First-principles data

formula	symmetry	system	theory	remark	result
SnSi$_5$C$_6$	Pmm2, no. 25	substitutional Ga on the Sn site, 1 out of 6	PBEsol	doubtful	energy of substitution -0.53 eV
LaYAgZn	F-43m	(110) surface, 15.5 Å film	LDA	-	WF 3.35 eV
SnGe5	P1	-	HSE06	-	calculated occupied-unoccupied gap 0.187 eV
VSn3S8	R-3m	neutral Cu interstitial, 24-atom cell	r2SCAN	-	near-Fermi-level density of states (DOS, window half-width ≈ 0.4 eV) 0.348 states/eV per atom; spin polarization near the Fermi level 61.93 %; total spin magnetic moment of the cell 3 μ_B; maximum site-projected spin moment 1.499 μ_B
AgAlO2	P63/mmc	Co substituting for Ag, 1 in 8	HSE06	-	total spin magnetic moment of the cell 2 μ_B; maximum site-projected spin moment 2.053 μ_B
BaSr$_2$FeO$_5$	-	(010)-oriented slab, thickness t ≈ 12 Å (ordered-cell indices), Se substitution at the outermost O sites	r2SCAN	-	total magnetic moment per atom 0.53 μ_B/atom
AgCu$_3$Al$_6$	P3m1, no. 156	-	vdW-DF-C09	-	near-Fermi-level density of states (DOS, window half-width ≈ 0.4 eV) 0.279 states/eV per atom
Pd8In2Bi	Cmmm	-	PBEsol	-	near-Fermi-level density of states (DOS, window half-width ≈ 0.4 eV) 0.485 states/eV per atom
LiBaBO$_3$	P2$_1$/c, no. 14	substitutional Mn on the Li site, 1 out of 4	HSE06	-	calculated maximum bandgap in the neighbourhood of the Fermi energy 1.919 eV; calculated occupied-unoccupied gap 1.751 eV; total spin magnetic moment of the cell 4 μ_B; maximum site-projected spin moment 3.997 μ_B
MnSbO$_4$	P2/c, no. 13	-	PBEsol	-	Poisson's ratio (Hill) 0.353; longitudinal acoustic velocity (polycrystalline average) 6.420 km/s; transverse elastic wave velocity in the polycrystal 3.059 km/s; θ$_D$^el 463.1 K
HfZrV$_2$Se$_8$	C2/m, no. 12	-	HSE06+D3(BJ)	-	calculated band gap 0.00 eV
ScSeCl	Pmmn, no. 59	two-dimensional (2D) nanosheet, 3 ML	r2SCAN+D3(BJ)	-	hole effective mass (harmonic mean over directions) 0.367 mₑ
CsNa2TaS4	I-42m	-	r2SCAN	-	CBM effective mass 1.08 mₑ
LiZrRhSn	F-43m	Pd substituting for Rh, 1 in 8	r2SCAN	-	calculated maximum bandgap in the neighbourhood of the Fermi energy 1.336 eV; calculated occupied-unoccupied gap 0.000 eV
Sr$_3$Ga$_3$Al$_2$	P2$_1$/m, no. 11	neutral Ga antisite on the Al site, 32-atom host supercell, chemical potentials taken from the elemental phases	PET-OMAD-S (machine-learned potential)	-	energy of formation -0.33 eV
Nb5Cu4Si4	I4/m	-	BEEF-vdW	-	near-Fermi-level density of states (DOS, window half-width ≈ 0.4 eV) 0.342 states/eV per atom